Calculated properties

Formula; Symmetry; Method; Result
monoclinic Pd2Zn5; C2/c; r2SCAN meta-GGA; states at the Fermi level 0.28 per eV per atom
monoclinic LaAs2; P21/c; r2SCAN+rVV10; band centre from the valence band top (filled shells, As 4p) -2.61 eV
Na2Zn2O3; P43212; r2SCAN meta-GGA; "gap slope with pressure 23.2 meV/GPa; calculated gap slope with log volume -2.02 eV; calculated least direct gap slope with log volume -2.03 eV; hydrostatic bulk modulus 86.9 GPa"
orthorhombic Sc4MgCu3; Pmmm; r2SCAN meta-GGA; states at the Fermi level 0.73 per eV per atom